Computed values

HSE gives K2Be(SeO4)2·2H2O (space group No. 14) a calculated minimum direct band gap of 6.01 eV and a calculated Eg (with SOC) of 6.01 eV.